First-principles data

| compound | symmetry | system | theory | result |
|---|---|---|---|---|
| Ge$_{2}$S$_{3}$Te | C2, No. 5 | +0.5% uniaxial strain along [010] | DFT (r2SCAN) | onset of strong absorption (10 per μm) 2.498 eV; reflectance at 589 nm 25.62 %; refractive index at 589 nm 3.050; extinction coefficient at 589 nm 0.014; refractive index at 193 nm 1.991; extinction coefficient at 193 nm 1.540 |
| AgBa$_{2}$F$_{2}$LiTe$_{2}$ | P-4m2, No. 115 | - | GW (G0W0@HSE06) | onset of strong absorption (10 per μm) 4.159 eV; reflectance at 589 nm 15.30 %; refractive index at 589 nm 2.285; extinction coefficient at 589 nm 0.000; refractive index at 193 nm 2.043; extinction coefficient at 193 nm 2.153 |
| Hf$_{2}$PtS$_{6}$ | R-3, No. 148 | at 2 GPa | HSE06+D3(BJ) | onset of strong absorption (10 per μm) 2.329 eV; reflectance at 589 nm 34.27 %; refractive index at 193 nm 2.296; extinction coefficient at 193 nm 1.807 |
| ilmenite-type CaO$_{3}$Sn | - | +1.5% shear strain between [1-100] and [11-20] | DFT (r2SCAN) | onset of strong absorption (10 per μm) 4.711 eV; reflectance at 589 nm 9.979 %; refractive index at 589 nm 1.923; extinction coefficient at 589 nm 0.000; refractive index at 193 nm 2.081; extinction coefficient at 193 nm 0.436 |
| monoclinic ordered In0.5Al0.5Cl3 | C2, no. 5 | ε = +1.5% along [100], all other strain components zero | HSE06+D3 | onset of strong absorption (10 per μm) 5.598 eV; reflectance at 589 nm 7.834 %; refractive index at 589 nm 1.777; extinction coefficient at 589 nm 0.000; refractive index at 193 nm 1.987; extinction coefficient at 193 nm 0.381 |
| MgInCl5 | Immm | - | MS0 | onset of strong absorption (10 per μm) 3.617 eV; reflectance at 589 nm 9.068 %; refractive index at 589 nm 1.862; extinction coefficient at 589 nm 0.000; refractive index at 193 nm 2.002; extinction coefficient at 193 nm 0.894 |
| K2CuAgHf2Se6 | Amm2 | - | hybrid DFT (HSE06) | onset of strong absorption (10 per μm) 2.608 eV; reflectance at 589 nm 26.55 %; refractive index at 589 nm 3.113; extinction coefficient at 589 nm 0.189; refractive index at 193 nm 2.335; extinction coefficient at 193 nm 1.619 |
| CH$_{6}$N$_{3}$O$_{4}$Re | P-1, No. 2 | - | r2SCAN+rVV10 | onset of strong absorption (10 per μm) 4.604 eV; reflectance at 589 nm 10.08 %; refractive index at 589 nm 1.930; extinction coefficient at 589 nm 0.000; refractive index at 193 nm 2.106; extinction coefficient at 193 nm 0.551 |
| LaOSi | R-3m, No. 166 | - | mBJ | onset of strong absorption (10 per μm) 1.798 eV; reflectance at 589 nm 31.08 %; refractive index at 589 nm 3.237; extinction coefficient at 589 nm 0.913; refractive index at 193 nm 1.651; extinction coefficient at 193 nm 1.745 |
| BaSr4SnS6 | C2/m | - | sX-LDA | onset of strong absorption (10 per μm) 3.299 eV; reflectance at 589 nm 18.94 %; refractive index at 589 nm 2.541; extinction coefficient at 589 nm 0.000; refractive index at 193 nm 1.947; extinction coefficient at 193 nm 1.192 |
| Ca2CdZnSe4 | Fmm2 | - | BEEF-vdW | onset of strong absorption (10 per μm) 2.754 eV; reflectance at 589 nm 20.73 %; refractive index at 589 nm 2.650; extinction coefficient at 589 nm 0.223; refractive index at 193 nm 1.491; extinction coefficient at 193 nm 1.518 |
| Cl$_{6}$MgTi | R-3, No. 148 | - | DFT-PBEsol | onset of strong absorption (10 per μm) 2.117 eV; reflectance at 589 nm 31.16 %; refractive index at 589 nm 3.473; extinction coefficient at 589 nm 0.415; refractive index at 193 nm 1.663; extinction coefficient at 193 nm 0.896 |